First-principles data

We ran r²SCAN on a (10-12)-oriented surface of BeMn3Nb2 in P6_3/mmc and found that its work function is 4.0 eV.
When the (113) surface of Co6RhPt in P4/mmm is calculated with r²SCAN, the work function is 4.8 eV.
When a (21-1)-oriented surface of GeReV8 in P2/m is calculated with PBEsol, the work function is 4.8 eV.
When the (01-15) surface of Y2Co3Ru in R-3m is calculated with r²SCAN, the work function is 3.3 eV.
We ran r2SCAN+rVV10 on a (02-27)-oriented surface of N4Y3Zr2 in P-3m1 and found that its work function is 2.4 eV.
When a (201)-oriented surface of Bi2CdInRb in P2/m is calculated with r2SCAN+rVV10, the work function is 3.5 eV.
We ran r²SCAN on a (001)-oriented surface of Cr6Ga4Pd in I4/mmm and found that its work function is 4.1 eV.
We ran r²SCAN on a (110)-oriented surface of MnSi in P4/mmm and found that its work function is 4.3 eV.
When a (011)-oriented surface of RhW in Pmma is calculated with r²SCAN, the work function is 4.6 eV.
We ran r²SCAN on a (10-1)-oriented surface of PtSi4Zr4 in P2_1/c and found that its work function is 4.1 eV.
When a (100)-oriented surface of Co2InTi in Fm-3m is calculated with r²SCAN, the work function is 4.2 eV.
When the (101) surface of YRhSb in Pnma is calculated with r²SCAN, the work function is 3.3 eV.
We ran r²SCAN on the (01-11) surface of Fe2Co3Ge in P-3m1 and found that its work function is 4.0 eV.
When the (0001) surface of Ni3ZnAs2 in P6/mmm (no spin) is calculated with r²SCAN, the work function is 5.0 eV.
We ran r²SCAN on a (11-20)-oriented surface of Bi2SeY2Zr in P6_3/mmc and found that its work function is 3.6 eV.
When the (110) surface of ZrNbSi in Pnma is calculated with r²SCAN, the work function is 3.8 eV.